## YInRu2O7 (Imma)
GGA-PBEsol results
remark: not the ground state; doubtful
enthalpy of formation: -1.7 eV/atom

## orthorhombic Au2CuAlTe4 (Aem2)
r²SCAN results
enthalpy of formation: -0.2 eV/atom

## V2NbIr3 (P4/mmm)
TM results
enthalpy of formation: -0.5 eV/atom

## monoclinic AgCu2Sn4 (C2/m)
r²SCAN results
enthalpy of formation: 0.1 eV/atom